* Mn at the Σ5 (001) twist grain boundary in fcc Cu, substituting for Cu, 3.13 solute atoms per nm²: r2SCAN meta-GGA shortest Mn–Cu interatomic distance 2.65 Å, Bader charge on the manganese solute 0.76 e, solute-induced expansion normal to the boundary (relative to the clean boundary) 0.08 Å, magnetic moment of the Mn solute 4.09 μ_B